First-principles data

r2SCAN run on fcc Rh(111) / 7 atomic planes of Ta-terminated WC-type TaN(0001) / fcc Rh(111) junction, listed from the bottom up, matched at 16:13:16 surface cells, strained by up to 1%, each crystal's close-packed rows turned from the last one's by 14° then 14°, the two leads twinned (remark: an idealized interface) finished: interlayer spacing (between the TaN and the upper Rh) = 2.24 Å, shortest N-Rh distance (between the TaN and the upper Rh) = 3.63 Å, shortest Ta-Rh distance (between the TaN and the upper Rh) = 2.46 Å
r2SCAN run on fcc Cu(111) / Mo-terminated A15 Mo3Al(001) junction, listed from the bottom up, matched at 18:4 surface cells, strained by up to 2.2%, close-packed rows parallel (remark: an idealized interface) finished: interlayer spacing (between the lower Cu and the upper Mo3Al) = 0.86 Å, shortest Cu-Al distance (between the lower Cu and the upper Mo3Al) = 2.43 Å, shortest Cu-Mo distance (between the lower Cu and the upper Mo3Al) = 2.57 Å
r2SCAN run on the bcc Nb(110) / fcc Cu(111) junction, listed from the bottom up, matched at 10:14 surface cells, strained by up to 1.6%, each crystal's close-packed rows turned from the last one's by 9° (remark: an idealized interface) finished: interlayer spacing (between the lower Nb and the upper Cu) = 2.34 Å, shortest Nb-Cu distance (between the lower Nb and the upper Cu) = 2.53 Å
r2SCAN run on C54 TiSi2(001) / 7 atomic planes of N-terminated rock-salt TaN(111) / C54 TiSi2(001) junction, listed from the bottom up, matched at 3:7:3 surface cells, strained by up to 0.4%, each crystal's close-packed rows turned from the last one's by 18° then 18°, with a the shortest axis and c the longest (remark: an idealized interface) finished: interlayer spacing (between the lower TiSi2 and the TaN) = 1.66 Å, shortest Si-N distance (between the lower TiSi2 and the TaN) = 1.82 Å, shortest Si-Ta distance (between the lower TiSi2 and the TaN) = 2.69 Å, shortest Ti-N distance (between the lower TiSi2 and the TaN) = 1.99 Å, shortest Ti-Ta distance (between the lower TiSi2 and the TaN) = 2.90 Å
r2SCAN run on bcc Mo(110) / Si-terminated fluorite CoSi2(111) junction, listed from the bottom up, matched at 15:8 surface cells, strained by up to 2.4%, each crystal's close-packed rows turned from the last one's by 5° (remark: an idealized interface; a layer is distorted or partly rebuilt) finished: interlayer spacing (between the lower Mo and the upper CoSi2) = 1.75 Å, shortest Mo-Si distance (between the lower Mo and the upper CoSi2) = 2.40 Å, shortest Mo-Co distance (between the lower Mo and the upper CoSi2) = 2.64 Å
r2SCAN run on the Si-terminated fluorite CoSi2(111) / 4 atomic planes of hcp Ru(0001) / Si-terminated fluorite CoSi2(111) junction, listed from the bottom up, matched at 7:13:7 surface cells, strained by up to 1.3%, each crystal's close-packed rows turned from the last one's by 5° then 5°, the two leads aligned (remark: an idealized interface) finished: interlayer spacing (between the Ru and the upper CoSi2) = 1.89 Å, shortest Ru-Si distance (between the Ru and the upper CoSi2) = 2.28 Å, shortest Ru-Co distance (between the Ru and the upper CoSi2) = 2.68 Å
r2SCAN run on fcc Cu(111) / Pd3Si-terminated Fe2P-type Pd2Si(0001) junction, listed from the bottom up, matched at 7:1 surface cells, strained by up to 1.7%, each crystal's close-packed rows turned from the last one's by 10° (remark: an idealized interface) finished: interlayer spacing (between the lower Cu and the upper Pd2Si) = 2.11 Å, shortest Cu-Si distance (between the lower Cu and the upper Pd2Si) = 2.46 Å, shortest Cu-Pd distance (between the lower Cu and the upper Pd2Si) = 2.54 Å
r2SCAN run on the C11b MoSi2(110) / 4 atomic planes of hcp Ru(0001) / C11b MoSi2(110) junction, listed from the bottom up, matched at 1:3:1 surface cells, strained by up to 2.4%, close-packed rows parallel (remark: an idealized interface) finished: interlayer spacing (between the lower MoSi2 and the Ru) = 2.18 Å, shortest Si-Ru distance (between the lower MoSi2 and the Ru) = 2.35 Å, shortest Mo-Ru distance (between the lower MoSi2 and the Ru) = 2.70 Å
r2SCAN run on RuAl(110)/TiN(111)/RuAl(110) sandwich with CsCl-type RuAl and 11 atomic planes of N-terminated rock-salt TiN, listed from the bottom up, matched at 6:10:6 surface cells, strained by up to 1.6%, each crystal's close-packed rows turned from the last one's by 19° then 19° (remark: an idealized interface) finished: interlayer spacing (between the lower RuAl and the TiN) = 1.65 Å, shortest Al-N distance (between the lower RuAl and the TiN) = 1.89 Å, shortest Al-Ti distance (between the lower RuAl and the TiN) = 2.81 Å, shortest Ru-N distance (between the lower RuAl and the TiN) = 1.94 Å, shortest Ru-Ti distance (between the lower RuAl and the TiN) = 2.67 Å
r2SCAN run on the MnP-type PtSi(010) / 7 atomic planes of N-terminated rock-salt TiN(111) / MnP-type PtSi(010) junction, listed from the bottom up, matched at 3:13:3 surface cells, strained by up to 2.8%, each crystal's close-packed rows turned from the last one's by 1° then 1° (remark: an idealized interface; a lower structure may exist) finished: interlayer spacing (between the lower PtSi and the TiN) = 1.79 Å, shortest Si-N distance (between the lower PtSi and the TiN) = 1.72 Å, shortest Si-Ti distance (between the lower PtSi and the TiN) = 2.68 Å, shortest Pt-N distance (between the lower PtSi and the TiN) = 2.04 Å, shortest Pt-Ti distance (between the lower PtSi and the TiN) = 3.03 Å
r2SCAN run on the D022 Al3Ti(112) / 7 atomic planes of Ta-terminated rock-salt TaN(111) / D022 Al3Ti(112) junction, listed from the bottom up, matched at 3:10:3 surface cells, strained by up to 1.5%, each crystal's close-packed rows turned from the last one's by 28° then 28°, the two leads aligned (remark: an idealized interface) finished: interlayer spacing (between the TaN and the upper Al3Ti) = 2.39 Å, shortest N-Al distance (between the TaN and the upper Al3Ti) = 3.58 Å, shortest N-Ti distance (between the TaN and the upper Al3Ti) = 3.78 Å, shortest Ta-Al distance (between the TaN and the upper Al3Ti) = 2.60 Å, shortest Ta-Ti distance (between the TaN and the upper Al3Ti) = 2.69 Å
r2SCAN run on (0001)/(111)-oriented Ti(hcp)/Al(fcc) interface, listed from the bottom up, strained by up to 2%, close-packed rows parallel (remark: an idealized interface) finished: interlayer spacing (between the lower Ti and the upper Al) = 2.28 Å, shortest Ti-Al distance (between the lower Ti and the upper Al) = 2.82 Å
r2SCAN run on the bcc Mo(110) / 4 atomic planes of Mo2N (fcc metal with ordered N in half of its octahedral holes)(001) / bcc Mo(110) junction, listed from the bottom up, matched at 8:3:8 surface cells, strained by up to 3.2%, each crystal's close-packed rows turned from the last one's by 8° then 8° (remark: an idealized interface; a layer is distorted or partly rebuilt; a lower structure may exist) finished: interlayer spacing (between the Mo2N and the upper Mo) = 2.24 Å, shortest N-Mo distance (between the Mo2N and the upper Mo) = 2.08 Å, shortest Mo-Mo distance (between the Mo2N and the upper Mo) = 2.49 Å
r2SCAN run on FeB-type TiSi(010) / 4 atomic planes of hcp Ru(0001) / FeB-type TiSi(010) junction, listed from the bottom up, matched at 3:15:3 surface cells, strained by up to 2.1%, each crystal's close-packed rows turned from the last one's by 8° then 8° (remark: an idealized interface; a lower structure may exist) finished: interlayer spacing (between the Ru and the upper TiSi) = 2.08 Å, shortest Ru-Si distance (between the Ru and the upper TiSi) = 2.32 Å, shortest Ru-Ti distance (between the Ru and the upper TiSi) = 2.33 Å
r2SCAN run on contact between (111)-oriented fcc Ir and (010)-oriented MnP-type PtSi, listed from the bottom up, matched at 15:3 surface cells, strained by up to 2.9%, each crystal's close-packed rows turned from the last one's by 4° (remark: an idealized interface) finished: interlayer spacing (between the lower Ir and the upper PtSi) = 2.21 Å, shortest Ir-Si distance (between the lower Ir and the upper PtSi) = 2.30 Å, shortest Ir-Pt distance (between the lower Ir and the upper PtSi) = 2.67 Å
r2SCAN run on the CsCl-type RuAl(110) / C11b MoSi2(110) junction, listed from the bottom up, matched at 11:8 surface cells, strained by up to 2.1%, each crystal's close-packed rows turned from the last one's by 13° (remark: an idealized interface) finished: interlayer spacing (between the lower RuAl and the upper MoSi2) = 2.30 Å, shortest Al-Si distance (between the lower RuAl and the upper MoSi2) = 2.61 Å, shortest Al-Mo distance (between the lower RuAl and the upper MoSi2) = 2.66 Å, shortest Ru-Si distance (between the lower RuAl and the upper MoSi2) = 2.31 Å, shortest Ru-Mo distance (between the lower RuAl and the upper MoSi2) = 2.54 Å
r2SCAN run on the fcc Rh(111) / 7 atomic planes of hcp Ru(0001) / fcc Rh(111) junction, listed from the bottom up, strained by up to 0.4%, close-packed rows parallel, the two leads twinned (remark: an idealized interface) finished: interlayer spacing (between the lower Rh and the Ru) = 2.16 Å, shortest Rh-Ru distance (between the lower Rh and the Ru) = 2.66 Å
r2SCAN run on the bcc Mo(001) / 4 atomic planes of rock-salt TiN(001) / bcc Mo(001) junction, listed from the bottom up, strained by up to 2.6%, close-packed rows parallel (remark: an idealized interface) finished: interlayer spacing (between the TiN and the upper Mo) = 2.00 Å, shortest N-Mo distance (between the TiN and the upper Mo) = 2.05 Å, shortest Ti-Mo distance (between the TiN and the upper Mo) = 2.92 Å
r2SCAN run on the hcp Ru(0001) / 4 atomic planes of fcc Ir(111) / hcp Ru(0001) junction, listed from the bottom up, strained by up to 0.4%, close-packed rows parallel (remark: an idealized interface) finished: interlayer spacing (between the Ir and the upper Ru) = 2.17 Å, shortest Ir-Ru distance (between the Ir and the upper Ru) = 2.68 Å
r2SCAN run on CsCl-type NiAl(110) / CsCl-type RuAl(110) junction, listed from the bottom up, strained by up to 2.1%, close-packed rows parallel (remark: an idealized interface) finished: interlayer spacing (between the lower NiAl and the upper RuAl) = 2.07 Å, shortest Al-Al distance (between the lower NiAl and the upper RuAl) = 2.95 Å, shortest Al-Ru distance (between the lower NiAl and the upper RuAl) = 2.49 Å, shortest Ni-Al distance (between the lower NiAl and the upper RuAl) = 2.58 Å, shortest Ni-Ru distance (between the lower NiAl and the upper RuAl) = 2.90 Å
r2SCAN run on RuSi(110)/TiN(111)/RuSi(110) sandwich with CsCl-type RuSi and 7 atomic planes of N-terminated rock-salt TiN, listed from the bottom up, matched at 7:11:7 surface cells, strained by up to 2.6%, each crystal's close-packed rows turned from the last one's by 17° then 17° (remark: an idealized interface) finished: interlayer spacing (between the lower RuSi and the TiN) = 1.79 Å, shortest Si-N distance (between the lower RuSi and the TiN) = 1.73 Å, shortest Si-Ti distance (between the lower RuSi and the TiN) = 2.97 Å, shortest Ru-N distance (between the lower RuSi and the TiN) = 2.07 Å, shortest Ru-Ti distance (between the lower RuSi and the TiN) = 2.83 Å
r2SCAN run on contact between (111)-oriented fcc Rh and (110)-oriented CsCl-type RuAl, listed from the bottom up, matched at 10:5 surface cells, strained by up to 2.5%, close-packed rows parallel (remark: an idealized interface) finished: interlayer spacing (between the lower Rh and the upper RuAl) = 2.19 Å, shortest Rh-Al distance (between the lower Rh and the upper RuAl) = 2.54 Å, shortest Rh-Ru distance (between the lower Rh and the upper RuAl) = 2.54 Å
r2SCAN run on Ti-terminated rock-salt TiN(111) / Al-terminated θ-CuAl2(110) junction, listed from the bottom up, matched at 19:7 surface cells, strained by up to 1.4%, each crystal's close-packed rows turned from the last one's by 10° (remark: an idealized interface) finished: interlayer spacing (between the lower TiN and the upper CuAl2) = 2.22 Å, shortest N-Al distance (between the lower TiN and the upper CuAl2) = 3.34 Å, shortest N-Cu distance (between the lower TiN and the upper CuAl2) = 3.31 Å, shortest Ti-Al distance (between the lower TiN and the upper CuAl2) = 2.57 Å, shortest Ti-Cu distance (between the lower TiN and the upper CuAl2) = 2.53 Å
r2SCAN run on the hcp Ru(0001) / Ti-terminated Mn5Si3-type Ti5Si3(10-10) junction, listed from the bottom up, matched at 17:3 surface cells, strained by up to 2.5%, each crystal's close-packed rows turned from the last one's by 13° (remark: an idealized interface) finished: interlayer spacing (between the lower Ru and the upper Ti5Si3) = 2.08 Å, shortest Ru-Si distance (between the lower Ru and the upper Ti5Si3) = 2.50 Å, shortest Ru-Ti distance (between the lower Ru and the upper Ti5Si3) = 2.30 Å
r2SCAN run on Ru(0001) / 3-atomic-plane TiN(111) (rock salt, N termination) / Ru(0001), with hcp Ru, listed from the bottom up, matched at 9:7:9 surface cells, strained by up to 1.6%, each crystal's close-packed rows turned from the last one's by 19° then 19° (remark: an idealized interface) finished: interlayer spacing (between the TiN and the upper Ru) = 1.64 Å, shortest N-Ru distance (between the TiN and the upper Ru) = 1.97 Å, shortest Ti-Ru distance (between the TiN and the upper Ru) = 2.78 Å
r2SCAN run on hcp Ru(0001) / 7 atomic planes of N-terminated rock-salt TiN(111) / bcc Mo(110) junction, listed from the bottom up, matched at 15:12:14 surface cells, strained by up to 3.8%, each crystal's close-packed rows turned from the last one's by 19° then 0° (remark: an idealized interface) finished: interlayer spacing (between the lower Ru and the TiN) = 1.78 Å, shortest Ru-N distance (between the lower Ru and the TiN) = 1.98 Å, shortest Ru-Ti distance (between the lower Ru and the TiN) = 2.86 Å
r2SCAN run on 4 atomic planes of cubic (rock-salt) TiC(001) sandwiched between two fcc Rh(111) electrodes, listed from the bottom up, matched at 15:10:15 surface cells, strained by up to 1.4%, each crystal's close-packed rows turned from the last one's by 4° then 4°, the two leads twinned (remark: an idealized interface) finished: interlayer spacing (between the lower Rh and the TiC) = 2.15 Å, shortest Rh-C distance (between the lower Rh and the TiC) = 2.08 Å, shortest Rh-Ti distance (between the lower Rh and the TiC) = 2.49 Å
r2SCAN run on the fcc Cu(111) / Sc-terminated C15 Al2Sc(111) junction, listed from the bottom up, matched at 4:1 surface cells, strained by up to 2.8%, close-packed rows parallel (remark: an idealized interface) finished: interlayer spacing (between the lower Cu and the upper Al2Sc) = 1.17 Å, shortest Cu-Al distance (between the lower Cu and the upper Al2Sc) = 2.43 Å, shortest Cu-Sc distance (between the lower Cu and the upper Al2Sc) = 2.85 Å
r2SCAN run on the fcc Cu(111) / bcc Mo(110) junction, listed from the bottom up, matched at 10:8 surface cells, strained by up to 0.9%, each crystal's close-packed rows turned from the last one's by 6° (remark: an idealized interface) finished: interlayer spacing (between the lower Cu and the upper Mo) = 2.26 Å, shortest Cu-Mo distance (between the lower Cu and the upper Mo) = 2.63 Å
r2SCAN run on the bcc Mo(110) / 3 atomic planes of N-terminated rock-salt TiN(111) / fcc Cu(111) junction, listed from the bottom up, matched at 10:9:12 surface cells, strained by up to 1.9%, each crystal's close-packed rows turned from the last one's by 0° then 29° (remark: an idealized interface) finished: interlayer spacing (between the lower Mo and the TiN) = 1.26 Å, shortest Mo-N distance (between the lower Mo and the TiN) = 2.07 Å, shortest Mo-Ti distance (between the lower Mo and the TiN) = 2.95 Å
r2SCAN run on the hcp Ru(0001) / CsCl-type ScAl(110) junction, listed from the bottom up, matched at 10:4 surface cells, strained by up to 0.9%, each crystal's close-packed rows turned from the last one's by 6° (remark: an idealized interface) finished: interlayer spacing (between the lower Ru and the upper ScAl) = 2.18 Å, shortest Ru-Al distance (between the lower Ru and the upper ScAl) = 2.51 Å, shortest Ru-Sc distance (between the lower Ru and the upper ScAl) = 2.62 Å
r2SCAN run on hcp Ru(0001) / Al3-terminated C15 Al2La(111) junction, listed from the bottom up, matched at 13:3 surface cells, strained by up to 1.1%, each crystal's close-packed rows turned from the last one's by 16° (remark: an idealized interface) finished: interlayer spacing (between the lower Ru and the upper Al2La) = 2.06 Å, shortest Ru-Al distance (between the lower Ru and the upper Al2La) = 2.37 Å, shortest Ru-La distance (between the lower Ru and the upper Al2La) = 3.69 Å